Computed values

Compound, Space group, System, measured, Method, Remark, Formation energy [eV atom⁻¹]
triclinic Co2Ni2PdPt5Cu6, P1, -, -, LDA, doubtful: it includes the strain energy of another functional's geometry, 0.04
orthorhombic ZrPdGe, Pnma, -, -, MS-B86bl, doubtful: it includes the strain energy of another functional's geometry, -1.02
tetragonal Ru3ZnSi2, P4/mmm, -, -, vdW-DF-C09, doubtful: it includes the strain energy of another functional's geometry, -0.46
orthorhombic MoCl3Br, Immm, -, -, PET-OMat-S (machine-learned potential), doubtful: it includes the strain energy of another functional's geometry, -0.98
monoclinic Sn2ZrF8, C2/m, "ultrathin sheet, 1-layer", -, SCAN+rVV10, doubtful: it includes the strain energy of another functional's geometry, -3.09
hexagonal ruthenium monoboride, P63/mmc, -, -, vdW-DF-C09, doubtful: it includes the strain energy of another functional's geometry, -0.30
WIrO4, Cmmm, -, -, r2SCAN, -, -1.53
orthorhombic Ca2Mg2CuSe5, Imm2, -, -, PET-MAD-S 1.6 (machine-learned potential), -, -1.43
orthorhombic NiHfAs2, Pnma, -, -, HSE06, doubtful: it includes the strain energy of another functional's geometry, -0.76
tetragonal VRu3Si2, P4/mmm, -, -, OFR2, doubtful: it includes the strain energy of another functional's geometry, -0.52
orthorhombic TaNbV2Ni12, Fmm2, -, -, MACE-MPA-0 (machine-learned potential), -, -0.27
Mo7WCr, Fmm2, -, -, r2SCAN, -, 0.06
monoclinic Fe3WB4, Pc, -, -, r2SCAN, -, -0.22
AlIn3PAsSb2, Amm2, -, -, PBEsol, -, -0.12
CaTa2O6, C2/m, -, -, HSE06, -, -3.09
monoclinic BeZnCd2SeTe3, Cm, -, -, r²SCAN+rVV10, doubtful: it includes the strain energy of another functional's geometry, -0.51
hexagonal ScCuIn, P63/mmc, -, -, LDA, doubtful: it includes the strain energy of another functional's geometry, -0.39
Cd3HgZnS5, R3m, -, -, PET-MAD-S 1.6 (machine-learned potential), -, -0.72
tetragonal Ti2WGa2, P4/mbm, -, -, TM, -, -0.39
hexagonal dinickel germanide, P-62m, -, Ni2Ge (Pnma): formation enthalpy -111 kJ/mol, SOGGA, -, -0.41
triclinic Fe2Co4NiPd3, P1, -, -, PET-OMat-S (machine-learned potential), -, 0.03
orthorhombic TaNbWSi6, Fmm2, -, -, PET-OMat-S (machine-learned potential), -, -0.38
monoclinic SnZrBr6, C2/m, -, -, MACE-MPA-0+D3(BJ) (machine-learned potential), -, -1.44
monoclinic Ti3InN, C2/m, -, -, SCAN+rVV10, doubtful: it includes the strain energy of another functional's geometry, -1.03
orthorhombic V3FeMn2Ge2N2, Fmm2, -, -, PBEsol, doubtful, -0.58
Nb3AsP2, Fdd2, -, -, PBEsol, -, -0.98
orthorhombic PtAg2Cu3, Pmmm, -, -, HSE06, doubtful: it includes the strain energy of another functional's geometry, 0.04
tetragonal Tl2HgSnTe4, I-42m, -, -, r2SCAN, -, -0.30
monoclinic Fe2CoPt3, P2/m, -, -, PBEsol, -, -0.16
orthorhombic indium orthotantalate, Cmmm, -, -, HSE06, -, -2.40
Mg3ZrPt2, Pmc21, -, -, r²SCAN-L, doubtful: it includes the strain energy of another functional's geometry, -0.74
monoclinic VIr8Ni2, C2/m, -, -, HSE06, doubtful: it includes the strain energy of another functional's geometry, -0.13